Simulation summary

Mo2Ti2CN(100) surface (I-4m2, tetragonal), slab thickness = 4.2 Å by PET-OMat-S (machine-learned potential) → E_surf 1.81 J/m^2
AgP2BiSe6, neutral P_Se (3-fold site) in a sheet, 30-atom supercell by DFT (r2SCAN) → E_vac − EF 5.72 eV
ordered In0.5Ga0.5N(010) surface (Cm, monoclinic), slab thickness = 6.7 Å by HSE06@PBE → electron affinity 4.39 eV
ZnLi(110) surface (Pm-3m, cubic), slab thickness = 8.6 Å by DFT-PBEsol → mean nearest-neighbour distance 2.612 Å, z_max − z_min of the slab's atomic positions 7.663 Å, minimum interatomic distance 2.556 Å
SnZrPtSe6, In_Sn in a sheet, site fraction 1/4 by DFT-PBEsol → theoretical width of the largest electronic gap close to EF 0.820 eV, theoretical highest occupied to lowest unoccupied eigenvalue gap 0.000 eV
1T-HfS2, two-dimensional crystal, N = 3 layers by optB88-vdW → cleaving energy 0.47 J/m^2
tetragonal LaOCl(100) surface, slab thickness = 12.4 Å by HSE06+D3(BJ)-ATM → theoretical lowest direct bandgap 5.596 eV
ordered In0.5Ga0.5AlSe0.5S2.5 (Pm, monoclinic) by DFT-PBEsol → mean bond length at the Se site for 2-fold coordination 2.329 Å, mean bond length at the S site for 2-fold coordination 2.337 Å
TaWO4 (P-42_1m, tetragonal), N_O (next to 2 Ta and 1 W), site fraction 1/16 by DFT (r2SCAN) → lattice constant a 4.918 Å, cell parameter along the c axis 5.690 Å, ⟨d⟩ from the doped site to its 3 NNs 2.005 Å, volume change per atom 0.130 %
ordered Ti0.5Zr0.5(100) surface (Pmmn, orthorhombic), slab thickness = 10.7 Å by DFT-PBEsol → mean nearest-neighbour distance 2.850 Å, z_max − z_min of the slab's atomic positions 9.222 Å, minimum interatomic distance 2.761 Å
ordered Mg0.5Cd0.5S(11-20) surface (P3m1, trigonal), slab thickness = 12.2 Å by DFT (r2SCAN) → electron affinity 3.70 eV
PdSeS (Pca2_1, orthorhombic) by rev-vdW-DF2 → lattice parameter b 5.778 Å, cell parameter along the c axis 5.685 Å
t-ZrO2 by DFT-PBE → theoretical energy gap 4.09 eV; vs expt.: band gap 5.8 eV (tetragonal)
AlAg12SiSb2 (Fmm2, orthorhombic) by DFT-PBE → E_f 0.05 eV/atom
D023 ZrAl3 (I4/mmm), neutral C interstitial, 40-atom cell by DFT (LDA) → density of states within about 0.4 eV of the Fermi energy 0.286 states/eV per atom
MoO2Br2, Cl_O (site 2 of 2) in a sheet, 25% Cl-doped by HSEsol (remark: doubtful) → theoretical width of the largest electronic gap close to EF 1.000 eV